DFT results

DFT-r2SCAN predicts that Ba3TaNbO7 (space group I4mm) has a ρ of 7.31 g cm⁻³, an energy relative to competing phases of 25 meV/atom, a cohesive energy E_c of 6.43 eV atom⁻¹ and a total DOS at the Fermi energy of 0.22 per eV per atom.
DFT-r2SCAN predicts that PrIrAl6 (space group P4/mmm) has a ρ of 5.37 g cm⁻³, an energy relative to competing phases of 37 meV/atom and a total DOS at the Fermi energy of 0.30 per eV per atom.